Simulation summary

BaNiIO6 (P312) was studied in r2SCAN, where its ΔHf equals -1.3 eV/atom.